{"formula": "OsMg2H6", "sg": "Fm-3m, no. 225", "xc": "DFT (PBEsol)", "cell volume per atom [Å³ per atom]": 8.0}
{"formula": "Ga2BP3", "sg": "P3m1", "xc": "r2SCAN meta-GGA", "remark": "doubtful", "electron band mass [m_0]": 0.38}